Simulation summary

Formula	Symmetry	Case	Functional	Remark	Result
Co3CuAl2	P4mm	-	HISS	-	DOS near E_F (about ±0.2 eV) 0.226 states/eV per atom; spin polarisation near the Fermi level -9.50 %; largest atomic spin magnetic moment 1.821 μB
CsCl-type CoSi	Pm-3m	In substituting for Co, 12.5% In	DFT-LDA	doubtful	total spin magnetic moment of the cell 0.000 μB
KNa2GaH6 (potassium sodium gallium hydride)	Fm-3m	-	PBEsol+D3(BJ)	-	electron effective mass 0.34 m0
Hf6PtSe2 (hafnium platinum selenide)	P31m	sulfur incorporated on the selenium sublattice, 1 of 12 replaced	GGA-PBEsol	-	energy of substitution -0.32 eV
Ba2TbSbO6	Fm-3m	-	PBEsol+SOC	-	total magnetic moment per atom 0.59 μB/atom
HfPdSi (hafnium palladium silicide)	P21/m	(010) surface, d_slab = 3.9 Å	GGA-PBEsol	-	ionization energy 4.45 eV
Au-Ag compound Au5Ag4	I4/mmm	(100) surface, d_slab = 8.6 Å	r²SCAN	doubtful	WF 4.64 eV
Ta-Zn compound TaZn8	I4/mmm	-	r2SCAN+rVV10+SOC	-	DOS near E_F (about ±0.2 eV) 0.381 states/eV per atom